We ran DFT (r2SCAN) on Cu6Ag in Immm and found that its shortest Cu–Cu distance is 2.51 Å and its shortest Ag–Ag distance is 2.64 Å. When CsCrNpS4 in P-1 is calculated with r2SCAN+rVV10, the magnetization M is 0.9 μB per atom. When AlRu2Sc6 in Immm is calculated with DFT (r2SCAN), the DOS at the Fermi level is 0.75 per eV per atom. When CaNbO4 in P-1 is calculated with hybrid DFT (HSE06), the theoretical VBM–CBM gap is 4.7 eV. When CaCu3O12Pt4 in Im-3 is calculated with DFT (r2SCAN), the size of the spin moment per copper atom with spin-orbit interaction included is 0.61 μB. We ran r2SCAN+rVV10 on Cs2PdICl3 in Amm2 and found that its Cs-site V_zz is 4.98 ×10²¹ V/m², its EFG asymmetry (Cs) is 0.86, its unsigned quadrupole coupling constant (QCC) of Cs is 0.413 MHz, its highest zero-field quadrupole resonance frequency of the Cs nuclei is 0.081 MHz, its I-site V_zz is 62.8 ×10²¹ V/m² and its EFG asymmetry (I) is 0.13. We ran DFT (r2SCAN) on Co14FeGe in P4/mmm and found that its plasma frequency is 4.62 eV, its RMS Fermi velocity is 3.67 ×10⁵ m/s, its product of resistivity and mean free path is 11.8 ×10⁻¹⁶ Ω m², its lowest Drude plasma frequency is 4.56 eV, its largest intraband plasma frequency is 4.73 eV and its ρλ product along the best axis is 11.0 ×10⁻¹⁶ Ω m². When Ag8Au4Bi in Pmm2 is calculated with DFT (r2SCAN), the Ag 4d projected DOS at the Fermi level (states/eV per Ag atom) is 0.038, the Au 5d projected DOS at the Fermi level (states/eV per Au atom) is 0.072, the Bi 6s projected DOS at the Fermi level (states/eV per Bi atom) is 0.041 and the Bi 6p projected DOS at the Fermi level (states/eV per Bi atom) is 0.61.